First-principles data

compound, space group, system, theory, result
La₂GaAlO₆ (112̄0), R3̄, 5.4 Å thin film, DFT-LDA, average nearest-neighbor distance ⟨dNN⟩ 1.937 Å; height difference between the highest and lowest nuclei in the film 4.696 Å; minimum nearest-neighbour distance 1.800 Å
Ta2TeS3, -, sheet, DFT (PBEsol), average nearest-neighbor distance ⟨dNN⟩ 2.502 Å; distance between the outermost atomic planes 4.023 Å; lattice constant a 6.693 Å; b 11.65 Å; average distance between S and its 3 nearest neighbours 2.452 Å; average distance between Te and its 3 nearest neighbours 2.801 Å
1T-tin diselenide, -, "sheet, 2 monolayers", r²SCAN+D3(BJ), average nearest-neighbor distance ⟨dNN⟩ 2.712 Å; distance between the outermost atomic planes 9.386 Å; mean interlayer distance 6.233 Å
BiVN₂F₂ (010), Cmmm, 15.1 Å thin film, DFT (PBE), average nearest-neighbor distance ⟨dNN⟩ 2.002 Å; height difference between the highest and lowest nuclei in the film 13.41 Å; minimum nearest-neighbour distance 1.842 Å